Computed values

Th5Y(131) surface in Cmmm
functional: RPBE
remark: on (131), next to Th and Y
dissociation barrier of adsorbed CO2 (RPBE): 0.05 eV
dissociative chemisorption energy of CO2 with fragments on neighbouring sites at the RPBE level: -3.48 eV

AlGeY2(001) surface in Amm2
functional: RPBE
remark: on the first side of (001), next to Al and Y
dissociation barrier of adsorbed CO2 (RPBE): 0.68 eV
dissociative chemisorption energy of CO2 with fragments on neighbouring sites at the RPBE level: -2.21 eV
transition-state energy ETS for dissociative adsorption of CO2 with the RPBE functional: -1.07 eV

Nb6Ni7(0001) surface in R-3m
functional: RPBE
remark: on the NbNi side of (0001), C next to Nb and Ni, O to Nb
dissociation barrier of adsorbed CO2 (RPBE): 0.31 eV

Ga4LuNi(112) surface in Cmcm
functional: RPBE
remark: on (112), C next to Ni, O to Ga and Lu
dissociation barrier of adsorbed CO2 (RPBE): 0.62 eV
DFT-RPBE CO2 dissociation barrier starting from the gas-phase molecule: 0.226 eV
dissociative chemisorption energy of CO2 with fragments on neighbouring sites at the RPBE level: -0.95 eV
transition-state energy ETS for dissociative adsorption of CO2 with the RPBE functional: 0.23 eV